Computed values

| crystal | symmetry | case | theory | density of states within about 0.2 eV of the Fermi level [states/eV per atom] |
|---|---|---|---|---|
| LaBi2 | No. 65 | on the lattice of LaSn2 | GGA-PBEsol | 0.436 |